Calculated properties

r2SCANh predicts that Be2Ge2AsP3 (C2) has a calculated bandgap energy of 1.5 eV.